First-principles data

Compound, Symmetry, System, Method, Result
YSi3, "I4/mmm, no. 139", "Lu substitutional on Y (LuY) (17-fold site), 1 out of 8", HSE06, substitution energy 0.34 eV
Mn, "Pm-3n, no. 223", -, PBEsol+DMFT, largest lasting moment of a d shell in the paramagnet 0.598 μB; largest instantaneous moment of a d shell 2.094 μB; mass enhancement of the quasiparticles 1.735